Simulation summary

crystal; symmetry; case; functional; density of electronic states g(E) within roughly 0.4 eV on either side of the Fermi level [states/eV per atom]
Ga2In2Sb3P; Cmm2; (1,1) superlattice; LDA; 0.051